Computed values

| compound | method | highest magnetic moment on any atom [μ_B] | magnetisation μ_0M [T] | energy change from FM to the most stable non-FM ordering [meV per magnetic atom] | expt. |
|---|---|---|---|---|---|
| α-ferric oxide | r²SCAN+U | 3.89 | 0.00 | -253.8 | ordered moment = 4.9 μB (α, for Fe), saturation magnetisation = 0.00314 T (hematite (α), approximate, weak ferromagnetism) |